Simulation summary

Formula; Space group; Case; Functional; Result
Lu2Ge2O5; No. 164; -; rev-vdW-DF2; formation energy from the elements -2.39 eV atom⁻¹
IrCuSbAs; No. 156; with the lattice vectors of CoCuSbAs; GGA-PBE; "DOS within ~0.2 eV of EF 0.625 states/eV per atom; mean Fermi velocity ⟨vF⟩ 5.321 10⁵ m/s"
Pb2Zn2SeSTe2; No. 156; -; GGA-PBE; hole effective mass (harmonic mean over directions) 0.526 m_0
MnFeCo2; No. 44; (001)-plane biaxial strain: +2.4%, cell clamped out of plane; PET-OMat-S (machine-learned potential); "elastic strain energy 14.73 meV atom⁻¹; average in-plane stress (tensile positive) 8.232 GPa"